Computed values

r²SCAN+rVV10//rev-vdW-DF2 predicts that CH<sub>3</sub>C(CH<sub>2</sub>)OH* dissociation to CH<sub>3</sub>C(CH)OH* + H* on Si-terminated RhSi(011), a MnP-type structure indexed with b < a < c (remark: the same calculation in rev-vdW-DF2 missed its lab check) has an activation energy (E<sub>a</sub>) relative to the adsorbed reactant state of 0.73 eV and an E<sub>TS</sub> relative to the gas-phase reactant of -0.55 eV.
PBEsol predicts that the band of the Mo-O stretch of O bonded to Mo and Si (mixed with the Si-O stretch of O bonded to Mo and Si; one mode per cell) at the reacting site before the step O-MoCl4* + NH3 → O-MoCl3(NH2)* + HCl (earlier: MoCl5 binds at O-H and loses Cl as HCl) on hydroxylated α-cristobalite SiO<sub>2</sub>(101) (single silanols, 4.9 OH/nm²) (1.6 nm² cell) has an avg. bond length (stretching bonds) of 1.792 Å.
LAK on r²SCAN geometries gives an In atom (bonded to 5 O; 3.26 Å from the defect) at an O vacancy holding two H (charge 0; as two H on metals; the missing O was bonded to 1 In, 1 Ga and 1 Zn; nearest metals Ga at 1.8 Å, Zn at 2.2 Å, In at 2.3 Å, Zn at 2.8 Å and Ga at 3.6 Å) in amorphous InGaZnO4 (remark: such values missed their lab check, which had only other elements; a learned potential made the glass; includes a lasting rearrangement of the glass) a ¹¹⁵In NMR quadrupolar coupling parameter C_Q of -295 MHz.
harmonic transition-state theory on optB88-vdW//rev-vdW-DF2 predicts that SiF<sub>2</sub>I(a) → SiFI(a) + F(a) on the Si-terminated (112) face of the tetragonal polymorph of WSi<sub>2</sub> (remark: the same calculation in rev-vdW-DF2 missed its lab check on barriers) has a base-10 logarithm of the forward reaction rate constant in s⁻¹ at 200 °C of 7.5, a base-10 logarithm of the forward reaction rate constant in s⁻¹ at 300 °C of 8.3, a base-10 logarithm of the forward reaction rate constant in s⁻¹ at 400 °C of 8.8 and a log10 of the reverse reaction rate per site in s⁻¹ at unit coverages and 300 °C of 6.6.
r²SCAN+rVV10 gives the reaction RuO4 → RuO3* + O* at a full inhibitor layer of butylphosphonic acid (bound by BuPO3H2 → PC4H10O3* + ½ H2; 5.4 per nm²), less one molecule per cell, on bare Cu(111) slab (1.48 nm² cell) (remark: not checked against measurements; from a constrained structure, not a true saddle; the inhibitors move aside, over an unknown barrier; the reference layer relaxed to a lower form; the top may be a constrained point on the way into the layer) a transition-state energy relative to the separated reactants of -0.42 eV and a TS energy on the inhibited surface relative to that on the uninhibited surface, each at its best site of 2.39 eV.
PBEsol predicts that Rh/Ir(100) (single adatom) (remark: the same calculation in r2SCAN+rVV10 missed its lab check on metal adatoms) has a ΔE<sub>ads</sub> from the free atom (negative = exothermic) of -6.345 eV.
r²SCAN+rVV10 gives a C atom (in C4HF6; bonded to F and 2 C) of reacted hexafluorobutadiene (turned into C4HF6 (with H from the slab, on Ru)) on (0001) surface of ruthenium with every fcc hollow occupied by one hydrogen atom (coverage 0.99 per nm²) (remark: other products may be lower) a r(C-F) of 1.35 Å, a min. C-C bond distance of 1.35 Å, a maximum C–C bond length of 1.46 Å and a height above the topmost non-hydrogen atom of the adsorbate-free surface of 2.8 Å.
HSE06 gives sodium atom replacing tin in a free-standing 1T-SnS<sub>2</sub> monolayer (remark: the same atoms are lower as another defect; not checked against measurements) a defect formation energy (DFE) at q = 0 vs. Na(bcc) and Sn(α) of 2.04 eV.
DD-r²SCAN predicts that Al-site Ir in sapphire (aluminium oxide) (net spin 0 μB at charge 0 and 1 μB at charge -1) (remark: such values missed their lab check) has a ΔE<sub>rel</sub> at q = 0, initial geometry q = -1 of 1.93 eV, a dimensionless Huang–Rhys coupling constant S for the defect relaxing in charge state 0 from its charge -1 geometry of 27, an effective harmonic phonon energy of the q = 0 potential energy curve in the 0/-1 configuration coordinate diagram of 66 meV, a ΔE<sub>rel</sub> at q = -1, initial geometry q = 0 of 1.93 eV, a dimensionless Huang–Rhys coupling constant S for the defect relaxing in charge state -1 from its charge 0 geometry of 30 and an effective harmonic phonon energy of the q = -1 potential energy curve in the 0/-1 configuration coordinate diagram of 58 meV.
r²SCAN+rVV10//rev-vdW-DF2 predicts that SiF<sub>4</sub>(s) (molecular crystal, space group I-43m, 1 formula unit per primitive cell, hypothetical packing copied from the Ge analogue) (remark: the same calculation in rev-vdW-DF2 missed its lab check on differences between like compounds; melting and decomposition are ignored) has a log₁₀[p<sub>vap</sub>(-175 °C)/Pa] of -8.4, a log₁₀[p<sub>vap</sub>(-125 °C)/Pa] of -1.2, a log₁₀[p<sub>vap</sub>(-75 °C)/Pa] of 2.3, a log₁₀[p<sub>vap</sub>(25 °C)/Pa] of 5.7 and a subl. temp. (VP = 1 mmHg) of 195 K.
ωB97M-V//ωB97X-D3(BJ) gives the gas-phase dissociation MgH(OMe)⁺ → Mg(OMe)⁺ + H (remark: not checked against measurements) an E<sub>diss</sub> at 0 K of 1.25 eV.
r2SCAN predicts that an O atom (bonded to 3 In and 1 Ga; 3.47 Å from the defect) at an O vacancy holding two H (charge +2; as one H on metal and a hydroxyl; the missing O was bonded to 1 In and 2 Ga; nearest metals In at 1.8 Å, Ga at 1.8 Å, Ga at 2.7 Å, Ga at 2.9 Å and Ga at 3.5 Å) in amorphous In-Ga oxide (In:Ga = 3:1) (remark: such values missed their lab check; a learned potential made the glass) has a ¹⁷O quadrupole coupling constant (C_Q) of -2.52 MHz and an electric field gradient asymmetry parameter of 0.61.
transition-state theory on rev-vdW-DF2//r²SCAN+rVV10 (no better than guessing on published processes) predicts that the initial uptake of tetrakis(dimethylamido)hafnium after the inhibitor bis(dimethylamino)dimethylsilane (100 Pa; a layer with a one-molecule gap in each cell wherever it stays) on TiN(111) with a full O layer on the sites of the next N layer and one third of the O terminated by H, versus amorphous HfO<sub>2</sub> (6.7 OH/nm²) (precursor at 10 Pa) (remark: this method missed its lab check on sticking probabilities; first steps on ideal surfaces, not a film's selectivity; one patch of a glass that a learned potential made; this approach missed its lab check on selectivity; uptake on HfO2 may be too high; uptake on oxidised TiN is rough) has a decades of uptake selectivity, oxidised TiN over HfO<sub>2</sub>, at 150 °C of 0.0, a decades of uptake selectivity, oxidised TiN over HfO<sub>2</sub>, at 250 °C of 0.0 and a decades of uptake selectivity, oxidised TiN over HfO<sub>2</sub>, at 350 °C of 0.3.
r²SCAN+rVV10//rev-vdW-DF2 predicts that the reaction ScCp2* → Sc(Cp)* + (Cp)* on Al/Sc-terminated Al3Sc(111) (remark: the same calculation in rev-vdW-DF2 missed its lab check) has an activation energy (E<sub>a</sub>) relative to the adsorbed reactant state of 0.66 eV.
r²SCAN+rVV10 gives rutile-structured TiO<sub>2</sub> with Ti-site Sn substitution (1 in 8 f.u.) ((101) film clamped to the lattice of RuO2, space group P-1) (remark: not checked against measurements; for one orientation of the dopants) an average length of the bonds to titanium of 1.946 Å, a minimum Ti bond distance d<sub>min</sub> of 1.913 Å, an effective coordination number of Ti of 6, a maximum displacement d<sub>max</sub> of Ti from its ideal site of 0.06 Å, an average length of the bonds to tin of 2.028 Å and a minimum Sn bond distance d<sub>min</sub> of 2.003 Å.
PBEsol ΔSCF on r²SCAN+rVV10 geometries gives a C atom (bonded to 3 H and O; one of 4 alike) of intact adsorbed Hf(OMe)4 on Mo(110) (clean surface) (coverage 0.89 per nm²) (remark: its lab check passed, but had no case like this) a C 1s core-electron binding energy (CEBE) from E<sub>F</sub> on a scale anchored to one measured line of 285.97 eV.
r2SCAN gives an O atom (bonded to 1 Ga and 2 Zn; 3.46 Å from the defect) at interstitial H (charge -1; as a hydroxyl; nearest metals Zn at 2.4 Å, Ga at 2.5 Å, Zn at 3.0 Å, In at 3.2 Å and Ga at 3.3 Å) in amorphous In-Ga-Zn oxide (In:Ga:Zn = 4:2:3) (remark: not checked against measurements; a learned potential made the glass; it may ionize in a larger cell; metals trap two of the electrons, and in HSE06 such forms are almost never as stable as charge +1; includes a lasting rearrangement of the glass; without the cell's charged background, about 0.2 eV higher per unit of positive charge; with the core hole its sign may differ) an O 1s BE shift (initial state only) vs. mean O BE of the defect-free film of -0.17 eV and an initial-state O 1s core-level binding energy shift relative to the same atom in the defect-free structure of 0.44 eV.
B2GP-PLYP-D3(BJ)//ωB97X-D3(BJ) predicts that the gas-phase dissociative ionization e⁻ + GeCl2(OtBu) → GeCl2⁺ + OtBu + 2 e⁻ (remark: not checked against measurements) has a thermochemical onset at 0 K of 11.97 eV.
ωB97M-V//PBE0-D3(BJ) gives the gas-phase reaction SiMe(NMe2)3 + NH3 → Si(NH2)(NMe2)3 + CH4 a reaction enthalpy at 298 K of -66.6 kJ/mol, a Gibbs free energy of reaction at 298 K and 1 bar of -65 kJ/mol, a Gibbs free energy of reaction at 500 K and 1 bar of -64 kJ/mol and a Gibbs free energy of reaction at 700 K and 1 bar of -63 kJ/mol.
HSE06 predicts that F on C's site in 3C-SiC (space group F-43m) (in its lowest form at each charge) (remark: not checked against measurements) has a defect relaxation volume in charge state +3 at E<sub>F</sub> = E<sub>VBM</sub> of 4.5 Å3, a relaxation volume of the defect with charge +3, electron chemical potential at the CBM of 3.3 Å3, a rate of change of the formation energy with equibiaxial tensile strain in (001), charge +3, Fermi level at the top of the valence band of -87 meV/%, a strain derivative of the defect formation energy for uniaxial stress along [110] (tensile strain positive), charge state +3, E<sub>F</sub> at the VBM, minimum over defect orientations of -55 meV/% and a max. dE_f/dε over orientations (uniaxial stress ∥ [110], tensile ε > 0, q = +3, E<sub>F</sub> = E<sub>VBM</sub>) of -37 meV/%.
ωB97M-V/SMD//B3LYP-D4 predicts that the first intermediate in the aqueous cleavage of the Si-Si bond of SiH2(OH)-SiH2OH (a cluster model of silicon) by HF2⁻ (3 further explicit waters, etchant at 1 mol/L, associative path; at this point: adduct) has a WBI of the Si–Si bond to the leaving group of 0.92, an intrinsic atomic orbital (IAO) charge on the Si center of 0.83 e, an IAO partial charge of the leaving silicon atom of 0.80 e and a Wiberg bond order (WBO) of the new silicon–fluorine bond of 0.38.
r2SCAN predicts that Zn-site Sb in wurtzite zinc monoxide (space group P6<sub>3</sub>mc, hexagonal) (charge +1) has a Sb off-site displacement Δr of 0.24 Å.
r²SCAN+rVV10 predicts that lone iridium adatom on suspended monolayer 1H-WS<sub>2</sub> with one oxygen dopant replacing an S atom of the upper face (at the transition state for passing through) has a deformation energy of the sheet of 8.55 eV.
CCSD(T)//ωB97X-D3(BJ) gives the ligand redistribution Pt(CH<sub>2</sub>CHCH<sub>2</sub>)<sub>2</sub>(g) + Zn(C<sub>2</sub>H<sub>5</sub>)<sub>2</sub>(g) → Pt(CH<sub>2</sub>CHCH<sub>2</sub>)(C<sub>2</sub>H<sub>5</sub>)(g) + Zn(CH<sub>2</sub>CHCH<sub>2</sub>)(C<sub>2</sub>H<sub>5</sub>)(g) (remark: not checked against measurements) an enthalpy of reaction at 298 K of 95.1 kJ/mol.